DFT results

## KCaBiI6 [C2]
r²SCAN results
energy of formation: -1.22 eV/atom

## cerium disilicide [Cmcm]
r²SCAN results
energy of formation: -0.46 eV/atom
experimental value: CeSi2 (I41/amd): formation enthalpy -218 kJ/mol (298 K)

## HgReF6 [P4/m]
r²SCAN results
energy of formation: -1.97 eV/atom

## TlAuS2 [Pmmm]
HSEsol results
energy of formation: -0.15 eV/atom

## UHTe [P4/nmm]
r²SCAN results
energy of formation: -0.93 eV/atom

## Cs2NaRuCl6 [P-3m1]
r²SCAN results
energy of formation: -1.70 eV/atom

## lithium metahafnate [C2/c]
r2SCAN0 results
energy of formation: -3.05 eV/atom
experimental value: formation enthalpy -1774 kJ/mol (monoclinic, 298 K)

## ordered CN2Se0.5S0.5 [Pc]
r2SCAN+D4 results
energy of formation: 0.44 eV/atom

## Li2BeTeBr2 [R3m]
r²SCAN results
energy of formation: -1.28 eV/atom

## strontium selenite [P21/m]
r²SCAN results
energy of formation: -2.05 eV/atom
experimental value: SrSeO3 (phase not stated): formation enthalpy -250.4 kcal/mol (298 K)

## ordered Rb0.5K0.5Te [P-6m2]
r²SCAN results
energy of formation: -1.02 eV/atom

## Ca4LaAs3 [I4/mcm]
GGA-PBE results
energy of formation: -1.03 eV/atom

## SiBCP [R3m]
GGA-PBE results
energy of formation: -0.19 eV/atom

## Sr2CoO3Cl [P4/nmm]
r²SCAN results
energy of formation: -2.42 eV/atom

## Fe3RuSi4 [Cmmm]
r²SCAN results
energy of formation: -0.32 eV/atom

## BiZnO2I [P4mm]
r2SCAN+D4 results
energy of formation: -1.25 eV/atom

## disodium peroxide [Immm]
r²SCAN results
energy of formation: -1.19 eV/atom
experimental value: Na2O2 (P-62m): formation enthalpy -505 kJ/mol (298 K)

## MnFeSb [P4/nmm]
r2SCAN+rVV10 results
energy of formation: -0.05 eV/atom

## ThTc2Si2 [I4/mmm]
GGA-PBE results
energy of formation: -0.66 eV/atom

## TiSi2O6 [I4/mmm]
r²SCAN results
energy of formation: -3.06 eV/atom

## Ac2FeAlO6 [P4/mmm]
r2SCAN+U results
energy of formation: -3.26 eV/atom

## Sr2YReO6 [P21/c]
r²SCAN results
energy of formation: -2.90 eV/atom

## VIrSi [Pnma], spin-paired calculation
r²SCAN results
energy of formation: -0.71 eV/atom

## Ge2SiO6 [C2/m]
r2SCAN+rVV10 results
energy of formation: -2.17 eV/atom